r2SCAN+SOC gives the (110) surface plane of tetragonal Ti3WRu2 (P4/mmm) (8.7 Å film) a work function of 4.62 eV.